Calculated properties

α-cristobalite SiO2(101) slab bearing 4.9 single silanols (≡Si-OH) per square nanometer of surface, band of the rock of CH3 bonded to C (mixed with the C-C stretch of CH3 bonded to C; the 2nd highest in wavenumber of 3 such; 2 modes per cell) at the reacting site after the step O-HfCl3* + iPrOH → O-HfCl2(OiPr)* + HCl (earlier: HfCl4 binds at O-H and loses Cl as HCl), slab model with a cell area of 1.6 nm²
functional: r2SCAN+rVV10
remark: not checked against measurements; the product may have lower forms
IR band intensity per simulation cell (electric field along the surface normal): 4.8 km/mol